Simulation summary

When SiI2OCH(CH3)2* → SiIOCH(CH3)2* + I* on the Si/Ti-terminated C54-TiSi2(131) surface (lattice parameters a < b < c) is calculated with rev-vdW-DF2, the stretched Si-I bond length in the TS geometry (bond breaking) is 3.14 Å, the ν_imag of the transition state (magnitude, slab frozen) is 39 cm-1, the Bader charge on the adsorbate in the transition state (net) is -0.77 e and the ZPE correction to the forward barrier is -0.01 eV.
We ran rev-vdW-DF2 on the reaction SiI* → I* + Si* on Si/Ti-terminated Ti5Si3(0001) (remark: the program warned about an electronic state; the saddle is mainly another motion than the bond's breaking) and found that its stretched Si-I bond length in the TS geometry (bond breaking) is 2.84 Å, its ν_imag of the transition state (magnitude, slab frozen) is 59 cm-1, its Bader charge on the adsorbate in the transition state (net) is -0.63 e and its ZPE correction to the forward barrier is -0.01 eV.
We ran rev-vdW-DF2 on SiHI3(ads) → SiHI2(ads) + I(ads) on HfSi(210) (Si termination, b < c < a setting) (remark: it probably has a faster way to split; further bonds break past the saddle) and found that its stretched Si-I bond length in the TS geometry (bond breaking) is 3.42 Å, its ν_imag of the transition state (magnitude, slab frozen) is 24 cm-1, its Bader charge on the adsorbate in the transition state (net) is -0.95 e and its ZPE correction to the forward barrier is -0.01 eV.